Computed values

According to r²SCAN, K2NiF4-type Ba2RuO4 has a density of 6.81 g/cm³, an energy above competing phases of -8 meV/atom, a cohesive energy of 5.40 eV/atom and a states at Fermi level of 0.29 per eV per atom. At the r²SCAN+U level, Li2FeTiO4 (space group Cm, #8) shows a density of 4.09 g/cm³ and an energy above competing phases of 39 meV/atom. At the r²SCAN level, Ni4PdPt3 (space group P4mm) shows a density of 14.75 g/cm³, an energy above competing phases of 24 meV/atom, a cohesive energy of 5.05 eV/atom and a states at Fermi level of 0.92 per eV per atom. At the r²SCAN0 level, ordered Sr2Sn0.125Si0.875O4 (space group P1, #1) shows a density of 4.68 g/cm³ and an energy above competing phases of 29 meV/atom.